Within RPBE//rev-vdW-DF2, the reaction ZrCpCl2* → ZrCl2* + (Cp)* on Al-terminated D023-ZrAl3(110) (remark: only an estimate, as no saddle converged) is found to have an E_a from the adsorbed reactant of 1.57 eV. Within r2SCAN ΔSCF on r2SCAN+rVV10 geometries, an F atom (bonded to Si of the surface; F-surface Si 1.61 Å) of reacted CF4 (split into CF2 (on N) and 2 × F (on Si)) on bare β-Si₃N₄ (0001) surface (coverage 0.67 per nm²) (remark: its lab check passed, but had no case like this; the surface is metastable, as it has a lower form; other products may be lower) is found to have a F 1s BE (vs. E_vac of the adsorbate-free surface, one-point calibration to experiment) of 691.64 eV. Within r2SCAN ΔSCF on r2SCAN+rVV10 geometries, a surface Co atom (bonded to 9 Co, and to Al of the adsorbate; level with the adsorbate-free surface's top heavy atom; one of 3 alike) beside reacted AlMeCl2 (split into CH3Al (on Co) and 2 × Cl (on Co)) on bare Co(0001) (coverage 1.19 per nm²) (remark: its lab check passed, but had no case like this; other products may be lower; about the mean of a spin-split line) is found to have a ΔE_B(Co 2p3/2) relative to the substrate line of -0.03 eV, a ΔBE_initial(Co 2p3/2) vs. substrate peak of -0.11 eV and a screening component of the substrate-referenced cobalt 2p3/2 binding-energy shift of 0.08 eV. the gas-phase ligand transfer Hf(N(CH₃)₂)4 + Si₂H₆ -> HfH(N(CH₃)₂)3 + CH₃N(CH₃)SiH₂SiH₃ was studied in ωB97M-V//ωB97X-D3(BJ), where its quantum tunnelling correction factor at 100 °C from the Eckart model for the highest transition state equals 1, its quantum tunnelling correction factor at 200 °C from the Eckart model for the highest transition state equals 1, its quantum tunnelling correction factor at 300 °C from the Eckart model for the highest transition state equals 1 and its quantum tunnelling correction factor at 400 °C from the Eckart model for the highest transition state equals 1. The reaction O-GeH3* + NH3 → O-GeH2(NH2)* + H2 (co-reactant's ligand exchange; following O-H* + Ge2H6 → O-GeH3* + GeH4; the grafted Ge is bonded to one O of the surface; GeH3 = germyl) on (101) surface of α-cristobalite SiO₂ with 4.9 Q³ silanols per nm² (1.63 nm² cell) was studied in r2SCAN+rVV10, where its zero-point vibrational energy (ZPVE) correction to the barrier from the adsorbed state equals -0.03 eV, its ZPE correction to the TS energy (relative to separated reactants) equals 0.05 eV, its ΔE_ZPE for reactant adsorption before reaction equals 0.08 eV and its zero-point energy correction to the reaction energy (separated reactants to separated products) equals -0.12 eV. Al on Si's site next to interstitial H in 4H-SiC (P63mc) (on the quasi-cubic site of Si, net spin 1 μB at charge -1 and 0 μB at charge -2) was studied in HSE06 + one-dimensional multiphonon theory (remark: one charge is never the lowest (negative U); the pair isn't bound at some charges; from an extrapolated curve; other routes probably dominate; such values missed their lab check badly, and real capture can be far faster), where its σ_p(T = 300 K) for direct multiphonon capture of a hole at a defect of charge -2 equals 1e-17 cm², its σ_p(T = 150 K) for direct multiphonon capture of a hole at a defect of charge -2 equals 1.6e-17 cm², its σ_p(T = 450 K) for direct multiphonon capture of a hole at a defect of charge -2 equals 1.1e-17 cm², its direct multiphonon rate coefficient for hole capture at T = 300 K into the defect with initial charge q = -2 equals 9.2e-11 cm³/s and its thermal activation energy of σ_p near 300 K, hole capture by the defect in charge state -2 equals 0.00 eV. Within r2SCAN on r2SCAN+rVV10 geometries, a Cl atom (bonded to 3 La of the surface) of reacted Cl2 (split into 2 × Cl (on La)) on hydroxylated hexagonal La₂O₃(0001) (10.0 OH/nm²) (coverage 0.83 per nm²) (remark: one of several forms of this termination; the surface is metastable, as it has a lower form; other products may be lower; a little less sure, as it converged slowly) is found to have a final-state partial charge on Cl from Bader analysis, including the charge of the core hole of 0.00 e and a ΔN_Bader of the adsorbate (core-hole state minus ground state, overestimates charge transfer) of 0.19. a free-standing (010) film of 6 cation layers cut from antipolar orthorhombic (Pbca) HfO2 (indexed on a 10.0 × 5.2 × 5.0 Å cell, with 2 HF taken up on each face per 50 Å² cell) was studied in r2SCAN+rVV10 (remark: not checked against measurements), where its surface energy σ (mean of both faces, relative to the crystal and free HF at 0 K) equals 0.3 J m⁻², its energy above the monoclinic bulk (space group P21/c), with HF referenced to the free molecule at 0 K equals 108.7 meV per cation and its parent bulk phase energy with the monoclinic (P21/c) bulk set to zero equals 24.0 meV per cation. the homogeneous gas-phase protolytic reaction between Nb(CH₃O)₃F₂ and CH₃OH producing Nb(CH₃O)₄F and HF was studied in collision-limit rate theory on ωB97M-V//ωB97X-D3(BJ) (remark: this method missed its lab check on rates; no saddle was found, and the real rate may be far lower; a second search found a slower path, over a saddle), where its decadic logarithm of an upper limit on the reaction rate constant in cm³ per molecule per second at 100 °C in the high-pressure limit equals -14.4, its decadic logarithm of an upper limit on the reaction rate constant in cm³ per molecule per second at 200 °C in the high-pressure limit equals -13.5, its decadic logarithm of an upper limit on the reaction rate constant in cm³ per molecule per second at 300 °C in the high-pressure limit equals -12.9 and its decadic logarithm of an upper limit on the reaction rate constant in cm³ per molecule per second at 400 °C in the high-pressure limit equals -12.5. oxygen vacancy (V_O) close to the interface between amorphous La₂O₃ and amorphous SiO₂ (4.9 Å into the amorphous La2O3 from interface 1, at a site bonded to 4 La) was studied in HSE06 (remark: one site in one model; the glass itself may hold the carrier; includes a wider rearrangement of the stack; the carrier is trapped on other atoms nearby; not converged with the cell's size; this method missed its lab check), where its (-1/-2) charge transition level above the a-SiO₂ VBM equals 6.62 eV and its (-1/-2) charge transition level below the CBM of amorphous SiO₂ equals 0.86 eV. the aqueous conversion of [Mo(C4H4O6)(H2O)3]⁺ (octahedral, quartet, ligand bound by 1 alcohol OH and 2 carboxyl O, protonated at alcohol O and coordinated alcohol O) to [Mo(C4H5O6)(OH)(H2O)4]⁺ (octahedral, quartet, ligand bound by 1 carboxyl O, protonated at alcohol O ×2 and carboxyl O) (balanced by liquid water; ligand, in any protonation state: L-tartrate) was studied in LC-ωPBE-D3(BJ)/SMD//B3LYP-D4 with no outer waters (remark: not checked against measurements), where its standard free energy change ΔG° at 25 °C equals 37.8 kJ mol⁻¹. The Ca_{Al}–Cuᵢ complex in alpha-Al₂O₃ (charge +2, spin 1, about C1 symmetry, nucleus: O with 1 Cu at 1.87 Å, 3 Al at 1.88 to 2.10 Å and 1 Ca at 2.33 Å, 1.87 Å from the atom with the most spin) was studied in r2SCAN on HSE06 geometries, where its C_Q(¹⁷O) equals -3.81 MHz and its Voronoi atomic spin population ρ equals 0.193 electrons.